[hybrid DFT (HSE06)] Ni3ZnO7 (#148), +1% biaxial strain in the (0001) plane: cell volume per atom = 10.2 Å^3/atom
[DFT (r2SCAN)] Zn2Al2N2SO (#6): me* = 0.27 mₑ
[rVV10] 1T-NbSe2, +2.4% uniaxial strain along [1-100], other dimensions held: calculated energy band gap = 0.00 eV [experiment: unstrained NbSe2 (2H, P63/mmc): band gap 0 eV (a metal, no gap)]
[AM05] rock-salt InP (#225): electronic DOS in a window of about ±0.2 eV centered on the Fermi energy = 0.551 states/eV per atom, mean magnitude of the group velocity on the Fermi surface = 7.331 10⁵ m/s